DFT results

Task: estimate the DFT-r2SCAN result for the (11-20) surface of trigonal ordered Cd<sub>0.75</sub>Hg<sub>0.25</sub>S<sub>0.5</sub>Te<sub>0.5</sub> [#156] (film 4.4 angstroms in thickness).
Answer: ionization energy 5.87 eV

Q: What does HISS give for the (010) surface of orthorhombic scandium sesquisulfide (Sc<sub>2</sub>S<sub>3</sub>) [#70] (film 7.7 angstroms in thickness)?
A: The ionization energy is 6.41 eV.

Task: estimate the DFT-r2SCAN result for the (010) surface of Ag2CrGaF8 [Cmmm] (7.6 Å film).
Answer: ionization energy 6.92 eV

Q: What does TM give for the (010) surface of orthorhombic TlCNS [#57] (film 10.0 angstroms in thickness)?
A: The ionization energy is 5.67 eV.

Task: estimate the DFT-PBEsol result for the (0001) surface of Fr2RbSb [P63/mmc] (18.0 Å film).
Answer: ionization energy 1.97 eV

Q: What does DFT-PBEsol give for the (11-20) surface of trigonal ordered Mg<sub>0.25</sub>Zn<sub>0.75</sub>S<sub>0.25</sub>Se<sub>0.75</sub> [#156] (film 6.0 angstroms in thickness)?
A: The ionization energy is 6.01 eV.

Q: What does WC give for a (001) film of NbGaF<sub>6</sub> (around 13 Å in thickness, indices relative to the ordered structure's axes, outermost F exchanged for Br)?
A: The ionization energy is 7.19 eV.

Task: estimate the DFT-r2SCAN result for the (11-20) surface of rhombohedral B<sub>4</sub>PAsSb<sub>2</sub> [#160] (film 3.5 angstroms in thickness).
Answer: ionization energy 5.49 eV

Task: estimate the HISS+SOC result for the (100) surface of HfSn2GeO8 [Cmmm] (9.9 Å film).
Answer: ionization energy 8.62 eV

Task: estimate the DFT-HSE06 result for the (001) surface of orthorhombic RbBeF<sub>3</sub> [#19] (film 18.8 angstroms in thickness).
Answer: ionization energy 8.82 eV

Q: What does DFT-PBEsol give for the (010) surface of anticotunnite lithium sulphide (film 3.8 angstroms in thickness)?
A: The ionization energy is 4.29 eV.

Task: estimate the SCAN+rVV10 result for the (001) surface of tetragonal ordered Rb<sub>0.8</sub>K<sub>0.2</sub>F [#87] (film 11.1 angstroms in thickness).
Answer: ionization energy 6.11 eV